Simulation summary

According to Boltzmann equation in r²SCAN+U, CuBeO2 (space group P42/mmc) (temperature: 300) has a r2SCAN+U BTE mode-averaged phonon linewidth normalized by frequency at 300 K of 0.50 % and an off-diagonal share of the phonon thermal conductivity at 300 K in an r2SCAN+U BTE calculation of 0.00 %.

At the Boltzmann equation in r²SCAN+U level, CuZnO2 (space group P42/mmc) (temperature: 300) shows a r2SCAN+U BTE mode-averaged phonon linewidth normalized by frequency at 300 K of 1.00 % and an off-diagonal share of the phonon thermal conductivity at 300 K in an r2SCAN+U BTE calculation of 1.00 %.

According to Boltzmann equation in r²SCAN+U, Zn4MnO5 (space group I-4m2) (temperature: 300) has a r2SCAN+U BTE mode-averaged phonon linewidth normalized by frequency at 300 K of 0.92 % and an off-diagonal share of the phonon thermal conductivity at 300 K in an r2SCAN+U BTE calculation of 1.60 %.

According to Boltzmann equation in r²SCAN+U, BeCoCr4O8 (space group F-43m) (temperature: 300) has a r2SCAN+U BTE mode-averaged phonon linewidth normalized by frequency at 300 K of 0.70 % and an off-diagonal share of the phonon thermal conductivity at 300 K in an r2SCAN+U BTE calculation of 2.00 %.

According to Boltzmann equation in r²SCAN+U, CuZnVO4 (space group R-3) has a r2SCAN+U BTE mode-averaged phonon linewidth normalized by frequency at 300 K of 8.67 %.

At the Boltzmann equation in r²SCAN+U level, NiPd3O4 (space group Pmna) (temperature: 300) shows a r2SCAN+U BTE mode-averaged phonon linewidth normalized by frequency at 300 K of 0.52 % and an off-diagonal share of the phonon thermal conductivity at 300 K in an r2SCAN+U BTE calculation of 0.95 %.

According to Boltzmann equation in r²SCAN+U, Ni(ClO4)Cl (space group C2/c) (temperature: 300) has a r2SCAN+U BTE mode-averaged phonon linewidth normalized by frequency at 300 K of 24.97 %.

According to Boltzmann equation in r²SCAN+U, Ag4MoO5 (space group I-4) (temperature: 300) has a r2SCAN+U BTE mode-averaged phonon linewidth normalized by frequency at 300 K of 12.13 %.